Ru (space group P6$_3$/mmc), ordered substitutional alloy with Mn occupying 1/16 of the Ru sites, cell formula Ru$_{15}$Mn, SG P$\bar{6}$m2, charge 0
functional: GGA-PBEsol
average cell edge a reduced to the host unit cell: 2.681 angstrom
mean c lattice constant per host cell: 4.234 angstrom